r2SCAN+rVV10 run on FrPaCl6 [R-3m] finished: minimum protactinium–chlorine bond distance d_min = 2.55 angstrom, minimum francium–chlorine bond distance d_min = 3.94 angstrom
r2SCAN run on Na6O(SeO4)2 [Fm-3m] finished: minimum selenium–oxygen bond distance d_min = 1.65 angstrom, minimum sodium–oxygen bond distance d_min = 2.34 angstrom
r2SCAN+U run on Li2GaVO4 [P-1] finished: minimum gallium–oxygen bond distance d_min = 1.98 angstrom, minimum vanadium–oxygen bond distance d_min = 2.00 angstrom, minimum lithium–oxygen bond distance d_min = 2.10 angstrom
r2SCAN+rVV10 run on C9H12N2O5 [P21] finished: minimum hydrogen–oxygen bond distance d_min = 0.98 angstrom, minimum hydrogen–nitrogen bond distance d_min = 1.03 angstrom, minimum carbon–hydrogen bond distance d_min = 1.08 angstrom, minimum oxygen–nitrogen bond distance d_min = 1.23 angstrom, minimum carbon–oxygen bond distance d_min = 1.25 angstrom, first-neighbor distance r(C–C) = 1.38 angstrom
r2SCAN run on RaY2Si2O7F2 [P-1] finished: minimum silicon–oxygen bond distance d_min = 1.60 angstrom, minimum yttrium–fluorine bond distance d_min = 2.19 angstrom, minimum yttrium–oxygen bond distance d_min = 2.22 angstrom, minimum radium–fluorine bond distance d_min = 2.67 angstrom
r2SCAN+rVV10 run on TlAgTcBr6 [P312] finished: minimum technetium–bromine bond distance d_min = 2.52 angstrom, minimum silver–bromine bond distance d_min = 2.84 angstrom, minimum thallium–bromine bond distance d_min = 3.21 angstrom
r2SCAN+U run on LuNi7O12 [Im-3] finished: minimum nickel–oxygen bond distance d_min = 1.87 angstrom, minimum lutetium–oxygen bond distance d_min = 2.52 angstrom
r2SCAN+rVV10 run on LaY2ScSb4 [P2/m] finished: minimum scandium–antimony bond distance d_min = 3.04 angstrom, minimum yttrium–antimony bond distance d_min = 3.05 angstrom, minimum lanthanum–antimony bond distance d_min = 3.16 angstrom
r2SCAN+U run on CuCdPdO4 [Imma] finished: minimum copper–oxygen bond distance d_min = 1.98 angstrom, minimum palladium–oxygen bond distance d_min = 2.01 angstrom, minimum cadmium–oxygen bond distance d_min = 2.16 angstrom
r2SCAN run on Pd3AuSn2Sb6 [R-3] finished: minimum palladium–antimony bond distance d_min = 2.68 angstrom, minimum palladium–tin bond distance d_min = 2.72 angstrom, minimum gold–antimony bond distance d_min = 2.79 angstrom
r2SCAN+rVV10 run on Rb5I4Cl [Immm] finished: minimum rubidium–chlorine bond distance d_min = 3.35 angstrom, minimum rubidium–iodine bond distance d_min = 3.58 angstrom
r2SCAN+rVV10 run on In4GaBi3 [C2/m] finished: minimum indium–gallium bond distance d_min = 2.86 angstrom, minimum indium–bismuth bond distance d_min = 3.06 angstrom, first-neighbor distance r(Bi–Bi) = 3.20 angstrom, first-neighbor distance r(In–In) = 3.20 angstrom
r2SCAN run on Sc3AlB4 [Pmmm] finished: first-neighbor distance r(B–B) = 1.80 angstrom, minimum scandium–boron bond distance d_min = 2.50 angstrom, minimum aluminum–boron bond distance d_min = 2.54 angstrom
r2SCAN+rVV10 run on CsHfSe2F [P21/m] finished: minimum hafnium–fluorine bond distance d_min = 1.97 angstrom, minimum hafnium–selenium bond distance d_min = 2.62 angstrom, minimum cesium–fluorine bond distance d_min = 2.89 angstrom
r2SCAN+rVV10 run on sodium dipotassium citrate (C6H5K2NaO7) [P-1] finished: minimum hydrogen–oxygen bond distance d_min = 0.99 angstrom, minimum hydrogen–carbon bond distance d_min = 1.09 angstrom, minimum carbon–oxygen bond distance d_min = 1.25 angstrom, minimum sodium–oxygen bond distance d_min = 2.36 angstrom, minimum potassium–oxygen bond distance d_min = 2.62 angstrom
r2SCAN run on TiVMnFe [P4mm] finished: minimum vanadium–iron bond distance d_min = 2.54 angstrom, minimum vanadium–manganese bond distance d_min = 2.56 angstrom, minimum titanium–iron bond distance d_min = 2.62 angstrom